- FeRbCl3 in Pm-3m: DFT-PBEsol volume 22.9 Å3/atom